Calculated properties

| Crystal | Method | Result |
|---|---|---|
| α-Ti₃SiC₂ (0001)/cubic Li₂S (111) stack | r2SCAN+rVV10 | shortest distance across 2.55 Å |
| orthorhombic Cu₃Ge (100)/m-LaVO₄ (011) stack | r2SCAN+rVV10 | shortest distance across 2.11 Å; interface dipole 0.81 eV |
| trigonal Ti₂O (0001)/cubic ZnGa₂O₄ (111) stack | r2SCAN+rVV10 | shortest distance across 1.99 Å; interface dipole 2.80 eV |
| cubic Nb₃Pt (100)/orthorhombic Y₃TaO₇ (010) stack | r2SCAN+rVV10 | shortest distance across 2.00 Å; interface dipole 0.71 eV |
| tetragonal NbPd₃ (101)/hexagonal GaS (0001) stack | r2SCAN+rVV10 | shortest distance across 2.38 Å; interface dipole -1.44 eV |
| orthorhombic LaRh (010)/orthorhombic Ba₅Sb₄ (100) stack | r2SCAN+rVV10 | shortest distance across 2.76 Å; interface dipole -1.37 eV |
| cubic AlAs (110)/trigonal GeO₂ (10-10) stack | r2SCAN+rVV10 | shortest distance across 1.68 Å; interface dipole -1.12 eV |
| Pm-3m BaMoO3(100) on P-6m2 InSe(0001) | r2SCAN+rVV10 | shortest distance across 2.64 Å; interface dipole -1.23 eV |
| rhombohedral Ti₂O₃ (01-12)/cubic HfO₂ (110) stack | r2SCAN+rVV10 | shortest distance across 1.87 Å; interface dipole 0.51 eV |
| Fm-3m HfC(100) on I4mm Pb2ZrTiO6(100) [perovskite (110)] | r2SCAN+rVV10 | shortest distance across 2.07 Å; interface dipole 0.30 eV |
| orthorhombic PtSi (011)/rhombohedral YOF (01-12) stack | r2SCAN+rVV10 | shortest distance across 1.70 Å; interface dipole 1.97 eV |
| hexagonal NbN (10-10)/cubic PbS (100) stack | r2SCAN+rVV10 | shortest distance across 3.07 Å; interface dipole 1.08 eV |
| hexagonal LaGa₂ (10-12)/cubic CoCr₂O₄ (100) stack | r2SCAN+rVV10 | shortest distance across 2.00 Å; interface dipole -2.06 eV |
| orthorhombic Y₃Ge₅ (011)/cubic ZnSe (100) stack | r2SCAN+rVV10 | shortest distance across 2.56 Å; interface dipole -1.51 eV |
| hexagonal Ti₂AlC (0001)/cubic HfO₂ (111) stack | r2SCAN+rVV10 | shortest distance across 2.08 Å; interface dipole 1.25 eV |
| tetragonal TaO₂ (110)/rhombohedral KPrS₂ (0001) stack | r2SCAN+rVV10 | shortest distance across 2.59 Å; interface dipole 1.39 eV |
| Pnma ZrPtGe(001) on Pm-3m SrZrO3(100) | r2SCAN+rVV10 | shortest distance across 2.01 Å; interface dipole 1.47 eV |
| tetragonal ZnSiAs₂ (101)/orthorhombic Sr₂In₂O₅ (100) stack | r2SCAN+rVV10 | shortest distance across 1.60 Å |
| Cmce Ga(111) on P-3m1 CaMg2N2(0001) | r2SCAN+rVV10 | shortest distance across 1.97 Å; interface dipole 2.08 eV |
| cubic ZrMo₂ (110)/TiO₂ (100) [P4₂/mnm] stack | r2SCAN+rVV10 | shortest distance across 1.99 Å; interface dipole -1.54 eV |
| hexagonal Sr (0001)/tetragonal Sr₄As₂O (101) stack | r2SCAN+rVV10 | shortest distance across 3.15 Å; interface dipole 1.59 eV |
| Pm-3m TbZn(110) on Pnma SrY2O4(001) | r2SCAN+rVV10 | shortest distance across 2.40 Å; interface dipole 2.45 eV |
| W5Si3-type V₅Si₃ (110)/trigonal Mg₃Sb₂ (0001) stack | r2SCAN+rVV10 | shortest distance across 2.66 Å; interface dipole 0.49 eV |
| cubic BAs (110)/rhombohedral CuRhO₂ (10-14) stack | r2SCAN+rVV10 | shortest distance across 1.39 Å |